At the HSE06 on r2SCAN geometries level, a Zn atom (bonded to 3 O and 1 H; to 3 O without the defect; 1.87 Å from the defect) at interstitial H (charge -1; as H on metal; nearest metals In at 1.9 Å, Zn at 1.9 Å, In at 2.3 Å, Ga at 3.1 Å and In at 3.3 Å) in a-InGaZnO4 (low density, 4.75 g/cc) (remark: such values missed their lab check; a learned potential made the glass; usually not the lowest form at this charge; includes a lasting rearrangement of the glass; the sign means little, as η is near 1) shows an electric quadrupole interaction constant C_Q(⁶⁷Zn) of -37.8 MHz.